| Crystal | Space group | System | Functional | Remark | Result |
|---|---|---|---|---|---|
| indium gallium aluminum phosphide In₃Ga₂AlP₆ | C222 | - | evGW0@r2SCAN | - | theoretical E_gap 2.08 eV |
| ordered Hf₀.₅Zr₀.₅O₂ | Cmmm | - | PBEsol | - | GH 100.4 GPa; E_VRH 261.4 GPa; Hill-averaged Poisson ratio 0.302; polycrystalline longitudinal sound velocity 6.927 km s⁻¹; transverse elastic wave velocity in the polycrystal 3.692 km s⁻¹ |
| ordered Mg₀.₇₅Cd₀.₂₅S₀.₂₅Te₀.₇₅ | R3m | - | AM05 | - | electron effective mass m* 0.17 mₑ |
| Ca2MgH6 | P-3m1 | - | OFR2 | - | ΔHf -0.47 eV/atom |
| ScTiMo4 | F-43m | on the lattice of ScHfMo4 | WC | - | electronic density of states near the Fermi level (within about 0.2 eV) 0.831 states/eV per atom |
| C₃N₆Y₂ | C2/m | - | r²SCAN | - | min. optical phonon freq. at Γ (imag. as negative) 110.5 cm⁻¹; average lattice thermal conductivity at room temperature 9.566 W/(m·K); average lattice thermal conductivity of the isotopically pure crystal at room temperature 9.571 W/(m·K) |
| barium strontium magnesium phosphide BaSrMgP₂ | Cmc2₁ | - | PBEsol | without LO-TO splitting | highest-frequency Γ mode without LO–TO splitting 312 cm⁻¹ |
| MoSi2-type AlAu₂ | - | - | r2SCAN+rVV10 | - | electronic density of states near the Fermi level (within about 0.2 eV) 0.222 states/eV per atom; average electron speed at the Fermi level 12.29 10⁵ m/s |
| iron gold fluoride FeAuF₆ | R3̄ | -0.8% biaxial strain in the (10-10) plane | N12-SX | - | theoretical E_gap 2.43 eV |
| B₃CTi₂Zr₄ | C2 | - | r2SCAN+SOC | - | ΔHf -0.51 eV/atom |
| PbSi6C7 | I-4m2 | - | rev-vdW-DF2 | - | hole effective mass mh* harmonically averaged over directions 0.825 mₑ |
| Ga2Sc2BN5 | Imm2 | - | TASK | - | theoretical E_gap 2.93 eV |
| titanium tantalum carbide TiTa₂C₂ | Immm | - | SevenNet-0 (machine-learned potential) | without LO-TO splitting | highest-frequency Γ mode without LO–TO splitting 610 cm⁻¹ |
| Ba₃BeN₂O | P4/mmm | - | r²SCAN | - | ΔHf -1.39 eV/atom |
| CaZn3S2Se2 | Amm2 | - | PET-OMat-S (machine-learned potential) | without LO-TO splitting | highest-frequency Γ mode without LO–TO splitting 313 cm⁻¹ |
| rubidium niobium oxide RbNbO₃ | R3m | on the lattice of KNbO3 | vdW-DF2 | - | theoretical Eg^dir 3.095 eV |